Computed values

compound & symmetry & case & functional & elastic strain energy [meV per atom] & mean biaxial stress (tension positive) [GPa] \\
\hline
ordered Mg$_{0.5}$Zn$_{0.5}$S & No. 8 & (001) plane strained biaxially by +1.2% & PBEsol & 1.813 & 1.402 \\